{"compound": "trigonal Ti3NbIn2C2", "space_group": "P3m1, No. 156", "system": "(10-11) slab", "method": "DFT (PBEsol)", "surface energy [J/m²]": 2.2}
{"compound": "tetragonal CuCd2GaS4", "space_group": "I-42m, No. 121", "system": "(102) slab", "method": "DFT (r2SCAN)", "surface energy [J/m²]": 0.5}